Simulation summary

| crystal | space group | system | theory | remark | result |
|---|---|---|---|---|---|
| Li₂AgIn | F4̄3m | crystal structure from r2SCAN | r²SCAN + spin-orbit coupling | - | product of bulk resistivity and electron mean free path, ρ₀λ, for constant mean free path 9.84 ×10⁻¹⁶ Ω m² |
| L12 Pd3Sn | Pm-3m | r2SCAN structure | r²SCAN | - | product of bulk resistivity and electron mean free path, ρ₀λ, for constant mean free path 45.5 ×10⁻¹⁶ Ω m² |
| L10 CuAu | P4/mmm | r2SCAN structure | HSE | the lattice has imaginary phonons at 295 K in one or more functionals | resistivity–mean free path product for transport along a, constant-λ approximation 7.78 ×10⁻¹⁶ Ω m²; resistivity–mean free path product for transport along c, constant-λ approximation 9.01 ×10⁻¹⁶ Ω m²; resistivity × mean free path (constant MFP, based on direction-averaged conductivity) 8.15 ×10⁻¹⁶ Ω m² |
| La₇Ir₃ | P6₃mc | crystal structure from r2SCAN | LAK | - | resistivity–mean free path product for transport along a, constant-λ approximation 34.1 ×10⁻¹⁶ Ω m²; resistivity–mean free path product for transport along c, constant-λ approximation 21.2 ×10⁻¹⁶ Ω m²; resistivity × mean free path (constant MFP, based on direction-averaged conductivity) 28.3 ×10⁻¹⁶ Ω m² |
| Ni₁₃In₉ | C2/m | structure optimized with r2SCAN, axes chosen so that a > c > b | r²SCAN + spin-orbit coupling | - | resistivity × mean free path (constant MFP, based on direction-averaged conductivity) 17.4 ×10⁻¹⁶ Ω m² |
| YMgPd | P6̄2m | crystal structure from r2SCAN | r²SCAN + spin-orbit coupling | - | resistivity–mean free path product for transport along a, constant-λ approximation 25.5 ×10⁻¹⁶ Ω m²; resistivity–mean free path product for transport along c, constant-λ approximation 10.1 ×10⁻¹⁶ Ω m²; resistivity × mean free path (constant MFP, based on direction-averaged conductivity) 16.9 ×10⁻¹⁶ Ω m² |
| CuAu-type NaBi | - | crystal structure from r2SCAN | HSE | without dispersion, so weakly bound layers or chains may lie too far apart; the lattice has imaginary phonons at 295 K in one or more functionals | resistivity–mean free path product for transport along a, constant-λ approximation 9.65 ×10⁻¹⁶ Ω m²; resistivity–mean free path product for transport along c, constant-λ approximation 37.4 ×10⁻¹⁶ Ω m²; resistivity × mean free path (constant MFP, based on direction-averaged conductivity) 12.8 ×10⁻¹⁶ Ω m² |
| C14 WBe₂ | P6₃/mmc | crystal structure from r2SCAN | r²SCAN | - | resistivity–mean free path product for transport along a, constant-λ approximation 21.2 ×10⁻¹⁶ Ω m²; resistivity–mean free path product for transport along c, constant-λ approximation 13.2 ×10⁻¹⁶ Ω m²; resistivity × mean free path (constant MFP, based on direction-averaged conductivity) 17.6 ×10⁻¹⁶ Ω m² |
| MgCd | Pmma | r2SCAN structure, axes b < a < c | LAK | - | resistivity–mean free path product for transport along a, constant-λ approximation 13.5 ×10⁻¹⁶ Ω m²; product of bulk resistivity and electron mean free path for current along b, with constant mean free path 11.7 ×10⁻¹⁶ Ω m²; resistivity–mean free path product for transport along c, constant-λ approximation 15.3 ×10⁻¹⁶ Ω m²; resistivity × mean free path (constant MFP, based on direction-averaged conductivity) 13.4 ×10⁻¹⁶ Ω m² |
| LuAlSi | Cmcm | r2SCAN structure, axes a < c < b | r²SCAN + spin-orbit coupling | - | resistivity–mean free path product for transport along a, constant-λ approximation 12.6 ×10⁻¹⁶ Ω m²; product of bulk resistivity and electron mean free path for current along b, with constant mean free path 30.4 ×10⁻¹⁶ Ω m²; resistivity–mean free path product for transport along c, constant-λ approximation 20.8 ×10⁻¹⁶ Ω m²; resistivity × mean free path (constant MFP, based on direction-averaged conductivity) 18.7 ×10⁻¹⁶ Ω m² |
| ThSi2-type YSi₂ | - | crystal structure from r2SCAN | HSE | - | resistivity–mean free path product for transport along a, constant-λ approximation 14.1 ×10⁻¹⁶ Ω m²; resistivity–mean free path product for transport along c, constant-λ approximation 10.4 ×10⁻¹⁶ Ω m²; resistivity × mean free path (constant MFP, based on direction-averaged conductivity) 12.6 ×10⁻¹⁶ Ω m² |
| ZrGe₂ | Cmcm | r2SCAN-optimized geometry with lattice parameters c < a < b | LAK | - | resistivity–mean free path product for transport along a, constant-λ approximation 20.6 ×10⁻¹⁶ Ω m²; product of bulk resistivity and electron mean free path for current along b, with constant mean free path 55.3 ×10⁻¹⁶ Ω m²; resistivity–mean free path product for transport along c, constant-λ approximation 18.2 ×10⁻¹⁶ Ω m²; resistivity × mean free path (constant MFP, based on direction-averaged conductivity) 24.7 ×10⁻¹⁶ Ω m² |
| LaPd2Ga3 | P6/mmm | r2SCAN structure | LAK | - | resistivity–mean free path product for transport along a, constant-λ approximation 10.9 ×10⁻¹⁶ Ω m²; resistivity–mean free path product for transport along c, constant-λ approximation 17.6 ×10⁻¹⁶ Ω m²; resistivity × mean free path (constant MFP, based on direction-averaged conductivity) 12.5 ×10⁻¹⁶ Ω m² |
| SrOs₂P₂ | I4/mmm | crystal structure from r2SCAN | GGA-PBEsol | - | resistivity–mean free path product for transport along a, constant-λ approximation 18.8 ×10⁻¹⁶ Ω m²; resistivity–mean free path product for transport along c, constant-λ approximation 23.8 ×10⁻¹⁶ Ω m²; resistivity × mean free path (constant MFP, based on direction-averaged conductivity) 20.2 ×10⁻¹⁶ Ω m² |
| michenerite (BiPdTe) | - | crystal structure from r2SCAN | LAK | without dispersion, so weakly bound layers or chains may lie too far apart | product of bulk resistivity and electron mean free path, ρ₀λ, for constant mean free path 21.9 ×10⁻¹⁶ Ω m² |
| L12 Cu3Au | Pm-3m | r2SCAN structure | GGA-PBEsol | - | product of bulk resistivity and electron mean free path, ρ₀λ, for constant mean free path 9.49 ×10⁻¹⁶ Ω m² |
| Li2AgSn | F-43m | r2SCAN structure | GGA-PBEsol | - | product of bulk resistivity and electron mean free path, ρ₀λ, for constant mean free path 12.1 ×10⁻¹⁶ Ω m² |
| NaCl-type YP | - | crystal structure from r2SCAN | r²SCAN | - | product of bulk resistivity and electron mean free path, ρ₀λ, for constant mean free path 103 ×10⁻¹⁶ Ω m² |
| Ca₃Tl₅ | Cmcm | after r2SCAN structural relaxation, unit cell with b < a < c | r²SCAN + spin-orbit coupling | - | resistivity–mean free path product for transport along a, constant-λ approximation 34.2 ×10⁻¹⁶ Ω m²; product of bulk resistivity and electron mean free path for current along b, with constant mean free path 28.5 ×10⁻¹⁶ Ω m²; resistivity–mean free path product for transport along c, constant-λ approximation 43.0 ×10⁻¹⁶ Ω m²; resistivity × mean free path (constant MFP, based on direction-averaged conductivity) 34.2 ×10⁻¹⁶ Ω m² |
| Ca2N | R-3m | r2SCAN structure | GGA-PBEsol | without dispersion, so weakly bound layers or chains may lie too far apart | resistivity–mean free path product for transport along a, constant-λ approximation 22.5 ×10⁻¹⁶ Ω m²; resistivity–mean free path product for transport along c, constant-λ approximation 278 ×10⁻¹⁶ Ω m²; resistivity × mean free path (constant MFP, based on direction-averaged conductivity) 32.4 ×10⁻¹⁶ Ω m² |
| Li₃Pd | Fm3̄m | crystal structure from r2SCAN | r²SCAN | - | product of bulk resistivity and electron mean free path, ρ₀λ, for constant mean free path 13.1 ×10⁻¹⁶ Ω m² |
| LaIn₃ | Pm3̄m | crystal structure from r2SCAN | r²SCAN + spin-orbit coupling | - | product of bulk resistivity and electron mean free path, ρ₀λ, for constant mean free path 12.6 ×10⁻¹⁶ Ω m² |
| Zr₃AlN | Cmcm | structure optimized with r2SCAN, axes chosen so that b > c > a | r²SCAN + spin-orbit coupling | - | resistivity–mean free path product for transport along a, constant-λ approximation 8.40 ×10⁻¹⁶ Ω m²; product of bulk resistivity and electron mean free path for current along b, with constant mean free path 55.8 ×10⁻¹⁶ Ω m²; resistivity–mean free path product for transport along c, constant-λ approximation 19.4 ×10⁻¹⁶ Ω m²; resistivity × mean free path (constant MFP, based on direction-averaged conductivity) 15.9 ×10⁻¹⁶ Ω m² |
| HfOsSi | P6̄2m | crystal structure from r2SCAN | LAK | - | resistivity–mean free path product for transport along a, constant-λ approximation 34.3 ×10⁻¹⁶ Ω m²; resistivity–mean free path product for transport along c, constant-λ approximation 6.88 ×10⁻¹⁶ Ω m²; resistivity × mean free path (constant MFP, based on direction-averaged conductivity) 14.7 ×10⁻¹⁶ Ω m² |
| Pt₂Ga₃ | P3̄m1 | crystal structure from r2SCAN | GGA-PBEsol | - | resistivity–mean free path product for transport along a, constant-λ approximation 14.6 ×10⁻¹⁶ Ω m²; resistivity–mean free path product for transport along c, constant-λ approximation 26.5 ×10⁻¹⁶ Ω m²; resistivity × mean free path (constant MFP, based on direction-averaged conductivity) 17.2 ×10⁻¹⁶ Ω m² |
| Ru₂Si | Pnma | - | r²SCAN + spin-orbit coupling | not checked against measurements | resistivity–mean free path product for transport along a, constant-λ approximation 16.7 ×10⁻¹⁶ Ω m²; product of bulk resistivity and electron mean free path for current along b, with constant mean free path 9.24 ×10⁻¹⁶ Ω m²; resistivity–mean free path product for transport along c, constant-λ approximation 16.6 ×10⁻¹⁶ Ω m²; (ρ₀λ)_avg, average over transport directions, constant mean free path 13.1 ×10⁻¹⁶ Ω m² |
| Ir₃Si | I4/mcm | crystal structure from r2SCAN | r²SCAN | - | resistivity–mean free path product for transport along a, constant-λ approximation 19.1 ×10⁻¹⁶ Ω m²; resistivity–mean free path product for transport along c, constant-λ approximation 18.4 ×10⁻¹⁶ Ω m²; resistivity × mean free path (constant MFP, based on direction-averaged conductivity) 18.8 ×10⁻¹⁶ Ω m² |
| CrB-type NiB | - | - | HSE | not checked against measurements | resistivity–mean free path product for transport along a, constant-λ approximation 13.4 ×10⁻¹⁶ Ω m²; product of bulk resistivity and electron mean free path for current along b, with constant mean free path 11.3 ×10⁻¹⁶ Ω m²; resistivity–mean free path product for transport along c, constant-λ approximation 8.74 ×10⁻¹⁶ Ω m²; (ρ₀λ)_avg, average over transport directions, constant mean free path 10.8 ×10⁻¹⁶ Ω m² |
| Ta2V3Si | P63/mmc | r2SCAN structure | LAK | - | resistivity–mean free path product for transport along a, constant-λ approximation 15.6 ×10⁻¹⁶ Ω m²; resistivity–mean free path product for transport along c, constant-λ approximation 9.23 ×10⁻¹⁶ Ω m²; resistivity × mean free path (constant MFP, based on direction-averaged conductivity) 12.7 ×10⁻¹⁶ Ω m² |
| La₂Ru₃Ge₅ | Ibam | r2SCAN-optimized geometry with lattice parameters c < a < b | r²SCAN | - | resistivity–mean free path product for transport along a, constant-λ approximation 74.6 ×10⁻¹⁶ Ω m²; product of bulk resistivity and electron mean free path for current along b, with constant mean free path 135 ×10⁻¹⁶ Ω m²; resistivity–mean free path product for transport along c, constant-λ approximation 54.1 ×10⁻¹⁶ Ω m²; resistivity × mean free path (constant MFP, based on direction-averaged conductivity) 76.4 ×10⁻¹⁶ Ω m² |
| LiPtGa₂ | Fm3̄m | - | HSE | not checked against measurements | product of bulk resistivity and electron mean free path, ρ₀λ, for constant mean free path 10.9 ×10⁻¹⁶ Ω m² |
| La₂Ir₃Ge₅ | Ibam | r2SCAN-optimized geometry with lattice parameters c < a < b | LAK | - | resistivity–mean free path product for transport along a, constant-λ approximation 38.2 ×10⁻¹⁶ Ω m²; product of bulk resistivity and electron mean free path for current along b, with constant mean free path 33.2 ×10⁻¹⁶ Ω m²; resistivity–mean free path product for transport along c, constant-λ approximation 30.7 ×10⁻¹⁶ Ω m²; resistivity × mean free path (constant MFP, based on direction-averaged conductivity) 33.8 ×10⁻¹⁶ Ω m² |